1. CuC₃N₃H₄Br (#2): r2SCAN+rVV10 shifted to the HSE06 gap RI at 589 nm (vibration direction 54° from a) 1.70, index of refraction at 589 nm for light polarized almost perpendicular to the ac-plane 1.87, refractive index (589 nm, 34° from c) 1.95
2. BaCu₂GeSe₄ (#23): r2SCAN+rVV10 shifted to the HSE06 gap refractive index n along [100] at λ = 589 nm 3.06, refractive index at 589 nm for light polarized along b 2.88, index of refraction for c-polarized light (589 nm) 2.84
3. K₄HI₂Cl (#10): r2SCAN+rVV10 shifted to the HSE06 gap refractive index n along [100] at λ = 589 nm 1.69, refractive index at 589 nm for light polarized along b 1.70, refractive index along c* at a wavelength of 589 nm 1.71
4. Sr₆PdP₂N (#14): r2SCAN+rVV10 shifted to the HSE06 gap index of refraction at 589 nm approximately perpendicular to the bc-plane 3.21, refractive index at 589 nm for light polarized along b 3.27, refractive index (589 nm, 3° from c) 3.68
5. KYS2 (R-3m): r2SCAN+rVV10 shifted to the HSE06 gap real part of the refractive index at 589 nm with the electric field perpendicular to c 2.27, index of refraction for c-polarized light (589 nm) 2.15
6. Ac₂ONF (#156): r2SCAN shifted to the HSE06 gap real part of the refractive index at 589 nm with the electric field perpendicular to c 2.22, index of refraction for c-polarized light (589 nm) 2.33
7. dibenzotetrathiafulvalene (#2): r2SCAN+rVV10 shifted to the HSE06 gap refractive index along a* (λ = 589 nm) 1.74, refractive index at 589 nm in a direction 53° from the b axis 2.05, refractive index (589 nm, 36° from c) 2.55
8. C₇H₆ClFN₂S (#2): r2SCAN+rVV10 shifted to the HSE06 gap refractive index at 589 nm in a direction 47° from the b axis 1.64, refractive index at 589 nm in a direction 43° from the b axis 1.91, refractive index (589 nm, 33° from c) 2.05